Task: estimate the r2SCAN result for tetragonal SrLaCu2O5 in P4/mmm.
Answer: mean spins with what they induce (Cu) 1.03 μB

Task: estimate the r²SCAN+U result for rhombohedral Zn2CrV3O8 in R-3.
Answer: mean spins with what they induce (Cr) 3 μB and mean spins with what they induce (V) 2 μB

Q: What does r2SCAN give for monoclinic BiCrO3 in P21/c?
A: The mean spins with what they induce (Cr) is 2.93 μB.

Task: estimate the r²SCAN+U+rVV10 result for tetragonal Tl3MnCl5 in I4/mcm.
Answer: mean spins with what they induce (Mn) 5 μB

Task: estimate the r²SCAN+U+rVV10 result for hexagonal CsNiCl3 in P63/mmc.
Answer: mean spins with what they induce (Ni) 2 μB

Q: What does r²SCAN+U give for monoclinic CaMn(SO4)2 in C2/m?
A: The mean spins with what they induce (Mn) is 5 μB.

Q: What does r²SCAN+U give for monoclinic Ba2NdMoO6 in C2/m?
A: The mean spins with what they induce (Mo) is 1 μB.

Q: What does r²SCAN+U give for rhombohedral SrNi(SO4)2 in R-3?
A: The mean spins with what they induce (Ni) is 2 μB.

Task: estimate the r²SCAN+U result for tetragonal Ba5Ho8Mn4O21 in I4/m.
Answer: mean spins with what they induce (Mn) 5 μB

Q: What does r²SCAN+U give for monoclinic Ba3Cr2O8 in C2?
A: The mean spins with what they induce (Cr) is 1 μB.

Task: estimate the r2SCAN result for monoclinic VGa in P21/m (remark: With all its spins parallel, the crystal lies 120 meV per spin above this order in r2SCAN, which is far less than in the model. So its spins don't follow the model, and none of these values can be relied on).
Answer: mean spins with what they induce (V) 1.84 μB

Q: What does r2SCAN give for monoclinic BaCuCrSe3 in P21/m?
A: The mean spins with what they induce (Cr) is 3 μB.

Q: What does r2SCAN give for monoclinic Cs3RbTc2O8 in C2/m (remark: Some of its fitted couplings may be false, so none of these values can be relied on)?
A: The mean spins with what they induce (Tc) is 1 μB.

Q: What does r2SCAN give for HfMn4Al in F-43m?
A: The mean spins with what they induce (Mn) is 2.45 μB.

Task: estimate the r2SCAN result for cubic CaYRu4 in F-43m.
Answer: mean spins with what they induce (Ru) 0.83 μB

Q: What does r²SCAN+U give for trigonal AgNiIrF6 in P-31c?
A: The mean spins with what they induce (Ni) is 2 μB.